{"compound": "monoclinic zirconium oxide", "system": "Mg(Zr)-Y(Zr) complex", "method": "r2SCAN", "lowest energy found at a separation of 4.56 Å relative to the nearest-neighbor pair (charge state -3) [eV]": -0.03}
{"compound": "L12-ordered Cu3Ag (1 1 0) surface", "system": "2 Cu termination above CuAg and, on the other side, CuAg termination above 2 Cu", "method": "r2SCAN", "mean surface excess energy per unit area [J/m2]": 1.49, "mean direction-averaged surface stress (tensile positive) [N/m]": 1.3}
{"compound": "MgSeO4", "space_group": "Pnma", "system": "Li on Mg's site", "method": "r2SCAN with HSE06 band edges", "E_ZPL (electron capture, initial charge 0) [eV]": 3.86, "reorganisation energy λ for electron capture by a centre of charge 0 [eV]": 1.45, "average vibrational quantum for electron capture by a centre of charge 0 [meV]": 71, "lower bound to the Huang-Rhys S factor for electron capture at a centre in charge state 0": 20.4, "classical barrier height Eb for radiationless electron capture at defect charge 0 [eV]": 1.00, "vertical emission energy for radiative electron capture by the 0 state [eV]": 2.41}
{"compound": "YCo12B6", "space_group": "R-3m", "system": "neutral Y vacancy, Y-rich", "method": "r2SCAN", "formation enthalpy [eV]": 5.64}
{"compound": "monoclinic Ta2PdS6 (4 0 -1) surface", "space_group": "C2/m, monoclinic", "system": "S termination above S, Ta, S and Pd", "method": "r2SCAN+rVV10", "S surface-atom displacement along the outward normal, referenced to the slab center [angstrom]": -0.66}
{"compound": "WNiP", "space_group": "P-62m", "system": "neutral W vacancy, W-rich", "method": "r2SCAN", "formation enthalpy [eV]": -0.73}
{"compound": "orthorhombic HgCdTe2", "space_group": "Pmn21, orthorhombic", "system": "v(Te), site 2a at 0 0.08 0.37", "method": "DD-RSH-CAM", "remark": "further charges may be stable", "(2+/0) thermodynamic transition level above the valence band edge [eV]": 0.51, "(2+/0) thermodynamic transition level below the conduction band edge [eV]": 0.48}
{"compound": "triclinic Rb2In2(Te4O10)(TeO3)2", "space_group": "P-1, triclinic", "system": "N(O), site 2i at 0.23 0.57 0.73, in the growth that favours it most", "method": "r2SCAN with HSE06 band edges", "formation energy ΔEf with the Fermi level at the center of the bandgap [eV]": 3.15}
{"compound": "monoclinic Sr3CoNb2O9 (2 0 1) surface", "space_group": "C2/m, monoclinic", "system": "Sr2O2 (out of Sr3O3) termination above CoNb2O6, from the bulk band edges", "method": "r2SCAN+U", "ionization potential (IP) [eV]": 3.36}
{"compound": "monoclinic C10Cl8 (perchloronaphthalene)", "space_group": "P21/c, monoclinic", "system": "v(Cl), site 4e at 0.25 0.57 0.26, in equilibrium with the phases into which the crystal would decompose", "method": "r2SCAN+rVV10 with HSE06 band edges", "formation energy ΔEf with the Fermi level at the center of the bandgap [eV]": 2.15}
{"compound": "SrCa2SnTe4", "space_group": "P2/m", "system": "(001) surface, ending in half a plane of SrSn over 2 Te", "method": "r2SCAN+rVV10", "Sn surface-atom displacement along the outward normal, referenced to the slab center [angstrom]": -0.51, "Sr surface-atom displacement along the outward normal, referenced to the slab center [angstrom]": -0.35}
{"compound": "MgHf2O5", "space_group": "Cmcm", "system": "(110) surface, ending in 2 O over O", "method": "r2SCAN", "surface energy [J/m2]": 1.04}
{"compound": "wolframite-type scandium orthoniobate", "space_group": "P2/c, monoclinic", "system": "Nb(i)", "method": "HSE06", "remark": "further charges may be stable", "(+/0) thermodynamic transition level above the valence band edge [eV]": 4.04, "donor ionization energy (+/0) [eV]": 1.17, "acceptor ionization energy (0/−) [eV]": 4.18, "(0/−) thermodynamic transition level below the conduction band edge [eV]": 1.03}
{"compound": "hexagonal BN (boron nitride)", "space_group": "P63/mmc, hexagonal", "system": "diffusion of the P(N)-v(N) complex, hexagonal, singly positive", "method": "r2SCAN", "migration barrier within the (0 0 1) plane [eV]": 5.20, "highest transition-state energy among solute hops [eV]": 4.69, "activation barrier for 3D migration (upper bound) [eV]": 6.31}
{"compound": "orthorhombic Mg2PN3", "space_group": "Cmc21, orthorhombic", "system": "v(N), site 8b at 0.14 0.2 0.55", "method": "r2SCAN with HSE06 band edges", "remark": "further charges may be stable", "(−/2−) thermodynamic transition level above the valence band edge [eV]": 4.42, "(−/2−) thermodynamic transition level below the conduction band edge [eV]": 0.64, "(2−/3−) thermodynamic transition level above the valence band edge [eV]": 4.77, "(2−/3−) thermodynamic transition level below the conduction band edge [eV]": 0.29}
{"compound": "trigonal GeSiO4", "space_group": "P3121, trigonal", "system": "Al(Si), in the growth that favours it most", "method": "r2SCAN with HSE06 band edges", "remark": "further charges may be stable", "formation energy ΔEf with the Fermi level at the center of the bandgap [eV]": 0.99}
{"compound": "hexagonal EuC6 (0001) surface", "space_group": "P63/mmc, hexagonal", "system": "6 C termination above Eu and, on the other side, Eu termination above 6 C", "method": "r2SCAN", "mean surface excess energy per unit area [J/m2]": 0.44, "mean direction-averaged surface stress (tensile positive) [N/m]": 1.7}
{"compound": "TiSi", "space_group": "Cmcm", "system": "(111) surface, ending in Si over Ti", "method": "r2SCAN", "WF [eV]": 4.46}
{"compound": "monoclinic Mg2Cd2TeSe3", "space_group": "C2, monoclinic", "system": "Ni(Mg)", "method": "r2SCAN+rVV10 with HSE06 band edges", "E_ZPL (electron capture, initial charge +1) [eV]": 1.95, "reorganisation energy λ for electron capture by a centre of charge +1 [eV]": 0.24, "average vibrational quantum for electron capture by a centre of charge +1 [meV]": 23, "lower bound to the Huang-Rhys S factor for electron capture at a centre in charge state +1": 10.6, "classical barrier height Eb for radiationless electron capture at defect charge +1 [eV]": 3.01, "vertical emission energy for radiative electron capture by the +1 state [eV]": 1.71}
{"compound": "cubic Ru2HfSi (1 0 0) surface", "space_group": "Fm-3m, cubic", "system": "a half layer of Ru termination above HfSi", "method": "r2SCAN", "surface energy [J/m2]": 2.70}
{"compound": "trigonal BiGeTe3", "space_group": "P-31m, trigonal", "system": "Br(Te)", "method": "r2SCAN+rVV10 with HSE06 band edges", "E_ZPL (electron capture, initial charge 0) [eV]": 0.54, "reorganisation energy λ for electron capture by a centre of charge 0 [eV]": 0.50, "average vibrational quantum for electron capture by a centre of charge 0 [meV]": 12, "lower bound to the Huang-Rhys S factor for electron capture at a centre in charge state 0": 41.2, "classical barrier height Eb for radiationless electron capture at defect charge 0 [eV]": 0.00}
{"compound": "monoclinic TbHo3S6", "space_group": "P21/m, monoclinic", "system": "Tm(Tb), in the growth that favours it most", "method": "r2SCAN with HSE06 band edges", "formation energy ΔEf with the Fermi level at the center of the bandgap [eV]": 0.28}
{"compound": "layered hexagonal MgMoN2", "system": "magnesium vacancy diffusion, ion charge: 2, path: the easiest", "method": "r2SCAN on a learned potential's paths", "diffusion energy barrier [eV]": 2.17}
{"compound": "quartz (silicon dioxide)", "space_group": "P3221, trigonal", "system": "Al(Si)-Cu(i) complex", "method": "HSE06", "(+/0) thermodynamic transition level above the valence band edge [eV]": 2.63, "donor ionization energy (+/0) [eV]": 5.15}